First-principles data

crystal, symmetry, system, method, remark, substitution energy [eV]
wolframite-type MgMoO4, -, "substitutional Au impurity at the Mg site, 1 out of 4", LAK, doubtful: it includes the strain energy of another functional's geometry, 7.85
L12 TaCo3, "Pm-3m, cubic", "substitutional Sb impurity at the Co site, 1 out of 24", PBEsol, doubtful, 0.87
Cu2 Hg1 S2 Se2 Sn1, "C2, monoclinic", "substitutional Cl impurity at the S site, 1 out of 8", PBEsol+D3, doubtful: it includes the strain energy of another functional's geometry, 0.32
Pt2 S8 Se2 Sn3, "P3m1, trigonal", "substitutional P impurity at the S site (site 5 of 8), 1 out of 24", optB88-vdW, doubtful: it includes the strain energy of another functional's geometry, 0.78
C5 Si4 W1, "P3m1, trigonal", "substitutional Ga impurity at the Si site (site 2 of 4), 1 out of 16", SevenNet-l3i5 (machine-learned potential), -, 1.82
Cd7 S6 Se1, "P1, triclinic", "substitutional Hg impurity at the Cd site (site 4 of 7), 1 out of 14", LDA, doubtful: it includes the strain energy of another functional's geometry, 0.81
Co1 Ir1 La1 Si2, "I-4m2, tetragonal", "substitutional Zn impurity at the Co site, 1 out of 5", r2SCAN, -, 0.85
Ba2 Cu1 Ir1, "R3m, rhombohedral", "substitutional Pt impurity at the Cu site, 1 out of 7", PBEsol, -, -0.89
anti-bixbyite Mg3N2, -, "substitutional Se impurity at the N site (site 1 of 2), 1 out of 16", MS2, doubtful: it includes the strain energy of another functional's geometry, 1.74
Al6 As5 Sb1, "Pmm2, orthorhombic", "substitutional Ge impurity at the Al site (site 1 of 4), 1 out of 12", vdW-DF3-opt1, doubtful: it includes the strain energy of another functional's geometry, 1.64
BeHgS2, R3m, "Sb substituting for Hg, 1 in 13", LDA, doubtful: it includes the strain energy of another functional's geometry, 1.23
Ca1 Pd6 Ta1, "P4/mmm, tetragonal", "substitutional Cu impurity at the Pd site (next to 4 Ca and 8 Pd), 1 out of 24", SevenNet-0 (machine-learned potential), -, 0.79
Br1 Sb1 Sr2, "R-3m, rhombohedral", "substitutional Te impurity at the Sb site, 1 out of 7", PET-OMat-S (machine-learned potential), -, -0.89
As2 Se6 Sn3, "P-3, trigonal", "substitutional Pb impurity at the Sn site (6-fold site), 1 out of 9", PBEsol, -, -0.20
Mn2CoAl, F-43m, "Ga substituting for Co, 1 in 8", r2SCAN+rVV10, "doubtful: the run may have ended in a false, metastable or unconverged electronic or spin state", 0.58
TiTaC, R3m, "Hf substituting for Ta (site 1 of 2), 1 in 8", PBEsol, -, -0.13
Ba1 Ni2 O8 P2, "R-3, rhombohedral", "substitutional Si impurity at the P site, 1 out of 8", BEEF-vdW, not the ground state; doubtful: it includes the strain energy of another functional's geometry, 0.35
Ag1 Mn1 S4 Ti1, "Imma, orthorhombic", "substitutional Pt impurity at the Ag site, 1 out of 4", PBEsol, -, 0.10
CdGa2O4, Ama2, "Cl substituting for O (site 1 of 3), 1 in 24", HSE06, doubtful: it includes the strain energy of another functional's geometry, 2.17
In3 Ni2, "P-3m1, trigonal", "substitutional Cr impurity at the In site (11-fold site), 1 out of 18", HSE06, -, 0.88
In3 Sc10 Te3, "P-62m, hexagonal", "substitutional Al impurity at the In site, 1 out of 6", PET-MAD-S 1.6 (machine-learned potential), -, 0.13
Ca1 Se4 Y2, "P2/m, monoclinic", "substitutional I impurity at the Se site (5-fold site), 1 out of 16", rMS-RPBEl, doubtful: it includes the strain energy of another functional's geometry, 1.68
Hf1 S4 Sn1, "C2/m, monoclinic", "substitutional Cl impurity at the S site (next to 2 Hf and 1 Sn), 1 out of 24", HSE06+D3(BJ), -, -0.84
Co2 Fe1 Si1, "Fm-3m, cubic", "substitutional Zr impurity at the Co site, 1 out of 16", r2SCAN, -, 2.31